Calculated properties

mBJ run on SnHfGeSi₃N₈ (space group #6) finished: calculated bandgap energy = 3.00 eV
r2SCAN meta-GGA run on AlY₂ScO₆ (space group #187), (11-20) surface plane, 3.5 Å film finished: VBM depth below vacuum = 6.12 eV